Calculated properties

Q: What does r2SCAN meta-GGA give for Fe3RhSb8 in #10?
A: The magnetic moment is 0.10 μ_B/atom.

Task: estimate the r2SCAN meta-GGA result for Ag6TcF12 in #148.
Answer: magnetic moment 0.05 μ_B/atom

Q: What does r2SCAN+U give for Ca2VO4 in P21/c?
A: The magnetic moment is 0.00 μ_B/atom.

Q: What does r2SCAN+rVV10 give for Y3Se2 in P-3m1?
A: The magnetic moment is 0.18 μ_B/atom.

Q: What does r2SCAN meta-GGA give for FeIr in #8?
A: The magnetic moment is 0.00 μ_B/atom.

Q: What does r2SCAN+U+rVV10 give for CsMnInCl6 in #149?
A: The magnetic moment is 0.56 μ_B/atom.

Q: What does r2SCAN meta-GGA give for U4FeGa12 in #229?
A: The magnetic moment is 0.00 μ_B/atom.

Task: estimate the r2SCAN meta-GGA result for La3ReO6Cl3 in #176.
Answer: magnetic moment 0.00 μ_B/atom

Task: estimate the r2SCAN+U result for Gd4U2O11 in C2.
Answer: magnetic moment 0.12 μ_B/atom

Q: What does r2SCAN+rVV10 give for CeP2Se6 in #84?
A: The magnetic moment is 0.00 μ_B/atom.

Task: estimate the r2SCAN meta-GGA result for Cu2FeGeS4 in #121.
Answer: magnetic moment 0.00 μ_B/atom

Q: What does r2SCAN+U give for NaCo(HCO2)3 in #5?
A: The magnetic moment is 0.00 μ_B/atom.